Calculated properties

Compound & Symmetry & Case & Functional & Remark & Result \\
\hline
tetragonal dititanium nitride & P4$_2$/mnm, No. 136 & Rh$_{\mathrm{Ti}}$, element-rich limits at μ$_i$ = μ$_i$(pure element) or where a vacancy formation energy reaches zero, other compounds neglected & optB86b-vdW on r²SCAN geometries & not checked against measurements & dissolution energy of Rh from bulk Rh (Ti-rich) 2.04 eV; dissolution energy of Rh from bulk Rh (N-rich) -0.13 eV \\
amorphous As2Se3 & - & one He atom, at one cell's lowest site, centred 2.81 Å from the nearest atom of the undisturbed glass, closest contact He to Se 3.12 Å & rev-vdW-DF2 on r²SCAN+rVV10 geometries & not checked against measurements; a learned potential made the glass & solution energy E$_{sol}$ (gas-phase reference, negative = bound) 0.05 eV \\
tetragonal titanium trialuminide & I4/mmm, No. 139 & S bound to the Ti vacancy, 3 Ti and 9 Al neighbouring S, after migration of one Al from its own sublattice to that of Ti, energy to create the vacancy included, S supplied by H$_2$S liberating H$_2$, Ti removed to a pure Ti reservoir & RPBE on rescaled r²SCAN geometries & not checked against measurements & solution energy E$_{sol}$ excluding zero-point energy 2.33 eV; solution energy including r2SCAN zero-point energy 2.24 eV \\
single interstitial K atom in a-Ir$_{45}$Ta$_{55}$ & - & seeded in the largest open-volume sites and relaxed, site-averaged & RPBE on r²SCAN geometries & not checked against measurements; a learned potential made the glass & formation energy in the K-rich limit (bulk K reference) 5.09 eV; solution energy at the easiest hop's saddle against bulk K 7.27 eV \\
one W interstitial in phosphorus-doped silica glass with one P per eight Si & - & total charge +1, E$_F$ halfway between the band edges, sample mean over cells with the metal at each cell's lowest-energy site & HSE06 on r²SCAN geometries & not checked against measurements; the glass is a bond-switching model & solution energy relative to an isolated W atom -3.61 eV \\
AuAl2 & Fm-3m & Ge on Au's site, rich limits set by the pure elements or spontaneous vacancies, ignoring other compounds & r2SCAN & not checked against measurements & dissolution energy of Ge from bulk Ge (Au-rich) 1.33 eV; dissolution energy of Ge from bulk Ge (Al-rich) -0.12 eV \\
cubic tungsten mononitride & Pm$\bar{3}$m, No. 221 & Ir$_{\mathrm{W}}$, element-rich limits at μ$_i$ = μ$_i$(pure element) or where a vacancy formation energy reaches zero, other compounds neglected & optB86b-vdW on r²SCAN geometries & not checked against measurements & dissolution energy of Ir from bulk Ir (W-rich) 2.21 eV; dissolution energy of Ir from bulk Ir (N-rich) 1.12 eV \\
cubic OsAl & Pm$\bar{3}$m, No. 221 & Au$_{\mathrm{Al}}$ & optB86b-vdW on r²SCAN geometries & not checked against measurements & defect formation energy of dissolved Au, chemical potentials fixed by bulk Au and bulk Al 2.83 eV \\
hexagonal niobium disilicide & P6$_2$22, No. 180 & Zn$_{\mathrm{Si}}$ & RPBE on r²SCAN geometries & not checked against measurements & defect formation energy of dissolved Zn, chemical potentials fixed by bulk Zn and bulk Si 0.87 eV \\
cubic metallic silver & Fm$\bar{3}$m, No. 225 & Cl$_{\mathrm{i}}$, preferred site, Cl with 6 Ag nearest neighbors, HCl as Cl source and H$_2$ as by-product & PBEsol on rescaled r²SCAN geometries & not checked against measurements & solution energy E$_{sol}$ excluding zero-point energy 3.31 eV; solution energy including r2SCAN zero-point energy 3.30 eV \\
cubic tantalum(IV) carbide & Fm$\bar{3}$m, No. 225 & Na$_{\mathrm{Ta}}$ & RPBE on r²SCAN geometries & not checked against measurements & defect formation energy of dissolved Na, chemical potentials fixed by bulk Na and bulk Ta 3.13 eV \\
orthorhombic titanium disilicide & Fddd, No. 70 & Re$_{\mathrm{Si}}$, element-rich limits at μ$_i$ = μ$_i$(pure element) or where a vacancy formation energy reaches zero, other compounds neglected & RPBE on r²SCAN geometries & not checked against measurements & dissolution energy of Re from bulk Re (Ti-rich) 0.84 eV; dissolution energy of Re from bulk Re (Si-rich) 1.62 eV \\
single interstitial Bi atom in a-Ru$_{80}$P$_{20}$ & - & seeded in the largest open-volume sites and relaxed, site-averaged & r2SCAN & not checked against measurements; a learned potential made the glass & formation energy in the Bi-rich limit (bulk Bi reference) 2.28 eV \\
single interstitial Sn atom in a-La$_2$O$_3$ & - & in the 0 charge state, mean over the most stable site of each cell & PBEsol on r²SCAN geometries & not checked against measurements; a learned potential made the glass; the glass settled further in some cells; this method may prefer other sites & formation energy in the Sn-rich limit (bulk Sn reference) 1.42 eV; solution energy relative to an isolated Sn atom -2.15 eV \\
HfC & Fm-3m & Ca on Hf's site, rich limits set by the pure elements or spontaneous vacancies, ignoring other compounds & PBEsol on r²SCAN geometries & not checked against measurements & dissolution energy of Ca from bulk Ca (Hf-rich) 3.74 eV; dissolution energy of Ca from bulk Ca (C-rich) 2.52 eV \\
single Ta impurity in carbon-doped silicon oxide (SiCOH) with 25% CH$_2$ bridging & - & total charge +3, E$_F$ halfway between the band edges, sample mean over cells with the metal at each cell's lowest-energy site & r²SCAN+rVV10 on r²SCAN geometries & not checked against measurements; the glass is a bond-switching model & formation energy in the Ta-rich limit (bulk Ta reference) 8.21 eV; solution energy relative to an isolated Ta atom -0.09 eV \\
hexagonal molybdenum monocarbide & P$\bar{6}$m2, No. 187 & Ni$_{\mathrm{i}}$ & PBEsol on r²SCAN geometries & not checked against measurements & Ni defect formation energy (reference: elemental bulk Ni) 4.95 eV \\
tetragonal Ru$_2$Al$_3$ & I4/mmm, No. 139 & Ti$_{\mathrm{Ru}}$, element-rich limits at μ$_i$ = μ$_i$(pure element) or where a vacancy formation energy reaches zero, other compounds neglected & RPBE on r²SCAN geometries & not checked against measurements & dissolution energy of Ti from bulk Ti (Ru-rich) 0.94 eV; dissolution energy of Ti from bulk Ti (Al-rich) -0.75 eV \\
cubic platinum & Fm$\bar{3}$m, No. 225 & P$_{\mathrm{i}}$, P absorbed from P2 gas into its preferred site, coordinated to 6 Pt & r2SCAN & not checked against measurements; run without spin, though r2SCAN would give the crystal moments & solution energy E$_{sol}$ excluding zero-point energy -0.46 eV; dissolution energy including zero-point vibrational energy -0.40 eV \\
tetragonal Ti$_2$CN & I4$_1$/amd, No. 141 & Pt$_{\mathrm{C}}$, chemically ordered alloy & optB86b-vdW on r²SCAN geometries & not checked against measurements & defect formation energy of dissolved Pt, carbon chemical potential from diamond, Pt from its bulk 4.84 eV \\
additional cobalt atom in an a-C:H matrix with 36 atomic percent hydrogen & - & in the 0 charge state, mean over the most stable site of each cell & PBEsol on r²SCAN geometries & not checked against measurements; the glass is a bond-switching model; charge or spin leaves the guest in some cells; the glass settled further in some cells; this method may prefer other sites & formation energy in the Co-rich limit (bulk Co reference) 1.91 eV; solution energy relative to an isolated Co atom -3.91 eV \\
orthorhombic iridium monosilicide & Pnma, No. 62 & Y$_{\mathrm{Si}}$ & r2SCAN & not checked against measurements & defect formation energy of dissolved Y, chemical potentials fixed by bulk Y and bulk Si 1.71 eV \\
excess Co atom in BPSG with B:P:Si = 3:2:14 & - & total charge -1, E$_F$ halfway between the band edges, sample mean over cells with the metal at each cell's lowest-energy site & PBEsol on r²SCAN geometries & not checked against measurements; the glass is a bond-switching model & formation energy in the Co-rich limit (bulk Co reference) 3.81 eV; solution energy relative to an isolated Co atom -2.01 eV \\
cubic ruthenium monosilicide & Pm$\bar{3}$m, No. 221 & La$_{\mathrm{Si}}$, element-rich limits at μ$_i$ = μ$_i$(pure element) or where a vacancy formation energy reaches zero, other compounds neglected & PBEsol on r²SCAN geometries & not checked against measurements & dissolution energy of La from bulk La (Ru-rich) 2.29 eV; dissolution energy of La from bulk La (Si-rich) 3.21 eV \\